DFT results

With r²SCAN, we obtain for interstitial N at the coincidence interface of B20 CoSi(001) with O-terminated α-quartz SiO2(0001) (most stable site, one solute atom per 1.54 nm², matched at 8:7 surface cells, rotated by 0°, SiO2 strained by 2.9% and 1.8%) (remark: an idealized interface, with no sites tried inside the SiO2; the partner has distorted; the host has moments that may be an artifact; the interface was relaxed in a higher electronic state) a solute-to-nearest-Si distance for the N solute of 1.75 Å, a solute-to-nearest-Co distance for the N solute of 1.85 Å, a N solute charge from Bader analysis of -1.66 e, an atomic magnetic moment of the N solute, Hirshfeld partitioning of 0.08 μB and a Voronoi volume of the N solute of 9.0 Å3.
Calculations on interfacial N in the Ru(0001)/β-Si3N4(0001) coincidence-lattice supercell (most stable site, one solute atom per 1.58 nm², matched at 25:3 surface cells, rotated by 30°, Si3N4 strained by 2.6% and 2.6%) with r²SCAN (remark: an idealized interface, with no sites tried inside the Si3N4) yield a solute-to-nearest-Si distance for the N solute of 1.71 Å, a solute-to-nearest-Ru distance for the N solute of 1.91 Å, a N solute charge from Bader analysis of -1.47 e, an atomic magnetic moment of the N solute, Hirshfeld partitioning of 0.00 μB and a Voronoi volume of the N solute of 10.1 Å3.